DFT results

1. SnTiS3Se [Imm2], (110) surface plane, t_film = 10.1 Å: optB88-vdW (remark: doubtful: it includes the strain energy of another functional's geometry) surface formation energy 0.38 J m-2